Simulation summary

According to DFT (PBEsol), In2GeSiO7 [Cm] (+3.6% biaxial strain in the (001) plane, other dimensions held) has an average nearest-neighbor distance ⟨dNN⟩ of 1.790 Å, a minimum distance from In to its nearest neighbors of 2.162 Å and a distance from indium to the furthest atom in its first coordination sphere of 2.307 Å.

At the DFT (PBE) level, TiSiO4 [P21/c, no. 14] (constrained to the GeSiO4 lattice) shows an average nearest-neighbor distance ⟨dNN⟩ of 1.785 Å and an average of the 6 shortest interatomic distances from the Ti site of 1.930 Å.

According to DFT (PBE), EuGa4 [I4/mmm, no. 139] (under biaxial strain of +4.5% in the (001) plane, other dimensions fixed) has an average nearest-neighbor distance ⟨dNN⟩ of 2.801 Å, a minimum distance from Eu to its nearest neighbors of 3.514 Å and a distance from europium to the furthest atom in its first coordination sphere of 3.522 Å.

At the DFT (PBEsol) level, K4CuCrS4 [I222, no. 23] (under biaxial strain of +2% in the (001) plane, other dimensions fixed) shows an average nearest-neighbor distance ⟨dNN⟩ of 2.663 Å, a minimum distance from S to its nearest neighbors of 2.292 Å and a distance from sulfur to the furthest atom in its first coordination sphere of 2.355 Å.

At the DFT (PBEsol) level, monoclinic ZrO2 [P21/c, no. 14] (under biaxial strain of -4.5% in the (001) plane, other dimensions fixed) shows an average nearest-neighbor distance ⟨dNN⟩ of 2.022 Å, a minimum distance from O to its nearest neighbors of 1.994 Å and a distance from oxygen to the furthest atom in its first coordination sphere of 2.179 Å.

According to DFT-LDA, wurtzite InAs [P63mc, no. 186] (shear strain of +0.75% between the [1-100] and [11-20] directions) has an average nearest-neighbor distance ⟨dNN⟩ of 2.610 Å, a minimum distance from As to its nearest neighbors of 2.610 Å and a distance from arsenic to the furthest atom in its first coordination sphere of 2.619 Å.

According to r2SCAN meta-GGA, ZnCO3 [R-3c, no. 167] (constrained to the MnCO3 lattice) has an average nearest-neighbor distance ⟨dNN⟩ of 1.476 Å and an average of the 6 shortest interatomic distances from the Zn site of 2.185 Å.

At the DFT (PBEsol) level, MnP-type NiGe (+1.6% axial strain along [100] at fixed cross-section) shows an average nearest-neighbor distance ⟨dNN⟩ of 2.336 Å, a minimum distance from Ge to its nearest neighbors of 2.336 Å and a distance from germanium to the furthest atom in its first coordination sphere of 2.496 Å.